Calculated properties

Calculations on the (10-10) surface plane of TiCu2 in #191 (film 14.5 angstroms in thickness) with DFT (LDA) (remark: doubtful: it includes the strain energy of another functional's geometry) yield a surface energy of 2.51 J/m².
With DFT-HSE06, we obtain for the (001) surface plane of Sc2Se3 in #70 (film 22.8 angstroms in thickness) a calculated smallest direct gap of 1.682 eV. Measurements on bulk Sc2Se3 (Fddd) find a band gap of 2.13 eV.
Calculations on Pb substituting for Al in YAlO3 in Pnma (1 in 8) with DFT-r2SCAN yield a lattice constant a of 5.489 Å, a lattice constant b of 7.516 Å, a lattice constant c of 5.247 Å, a mean distance from the doped site to its 6 nearest neighbours of 2.219 Å and a change in volume per atom of 6.354 %.
With DFT-r2SCAN, we obtain for neutral C_i in SrMgCu2 in #194 (32-atom supercell) a density of states within about 0.4 eV of the Fermi level of 0.448 states/eV per atom.
With DFT-r2SCAN, we obtain for Zr3Ta3Ir2 in R32 a volume of 18.3 Å³ per atom.
Calculations on a slab model of the (001) surface of ScVSb (thickness ≈ 13 Å, indices referred to the ordered cell) with HSE12s yield a density of states within about 0.2 eV of the Fermi level of 0.479 states/eV per atom.
Calculations on the (001) surface plane of ordered Hf0.5Zr0.5Ga in #119 (film 10.1 angstroms in thickness) with MACE-MPA-0 (machine-learned potential) yield a surface energy of 1.63 J/m².
With DFT-PBEsol, we obtain for the (10-10) surface plane of Hf6AlAs2 in #189 (film 18.8 angstroms in thickness) a work function of 3.75 eV.
With r2SCAN+rVV10, we obtain for the (010) surface of Ag2NiGaF8 in Cmmm (11.1 Å film) a work function of 7.34 eV.
With DFT-r2SCAN, we obtain for Co_Ga in Mo2GaC MAX phase in #194 (1 out of 8) a substitution energy of 1.34 eV.
With DFT-HSE06, we obtain for Nb2As3 in #12 (remark: doubtful: it includes the strain energy of another functional's geometry) an energy of formation of -0.55 eV per atom.
With DFT-r2SCAN, we obtain for Bi_Se in Ta2CrS5Se in #8 (1 out of 4) a density of states within about 0.4 eV of the Fermi level of 0.288 states/eV per atom, a net spin moment of the cell of 7.01 μB and a largest spin moment on one atom of 2.483 μB.
With vdW-DF-cx, we obtain for NaAgCdSe2 in #156 a calculated band gap of 0.00 eV.
Calculations on the (10-10) surface plane of BaPd2Au in #166 (film 6.7 angstroms in thickness) with DFT-PBEsol yield a surface energy of 1.14 J/m².
With DFT-r2SCAN, we obtain for the (010) surface plane of Ca3Mg2In3 in #71 (film 12.3 angstroms in thickness) a density of states within about 0.2 eV of the Fermi level of 0.577 states/eV per atom.
With DFT (LDA), we obtain for FeCo4Ni7 in #2 a density of states within about 0.4 eV of the Fermi level of 1.192 states/eV per atom, a spin polarisation near the Fermi level of -57.79 % and a largest spin moment on one atom of 2.692 μB.